NbSe2, 2D sheet, both in-plane lattice constants changed by -1.5% by DFT-LDA => N(E) within ~0.2 eV of EF 0.895 states/eV per atom, energy relative to the unstrained structure 6.087 meV/atom, mean in-plane stress (σxx + σyy)/2 (negative in compression) -1.963 N/m
Hf3Ti3PtAl2 (Amm2, No. 38) by DFT (PBEsol) => lattice parameter a 3.201 Å, b lattice parameter 13.33 Å, c 7.681 Å, density 9.407 g cm⁻³, nearest-neighbor distance averaged over all atoms 2.725 Å
HfZrS2TeSe (Pm), -2.4% biaxial strain in the (001) plane by CHGNet 0.3.0+D3(BJ) (machine-learned potential) => energy relative to the unstrained structure 3.891 meV/atom, avg. in-plane stress (+ = tension) -1.047 GPa
ordered Mg0.5Cd0.25Zn0.25S (I-42m, No. 121), -2.4% equibiaxial strain in (001) by DFT (PBEsol) => computed direct band gap 2.148 eV
rutile HfO2 (P42/mnm) by LAK (remark: doubtful: it includes the strain energy of another functional's geometry) => E_f -3.9 eV atom⁻¹; vs lab value: HfO2 (phase not stated): formation enthalpy -271.1 kcal/mol, or -3.919 eV/atom (298 K)
SrPbCuO3 (Imm2), at 2.5 GPa by PBE+D3 => N(E) within ~0.2 eV of EF 0.130 states/eV per atom
rock-salt MgS (Fm-3m) by GW (G0W0 from PBE) => computed E_gap 4.2 eV
Sc2Ge2Se5 (P-3m1, No. 164) by HSE06 hybrid DFT => computed direct band gap 1.197 eV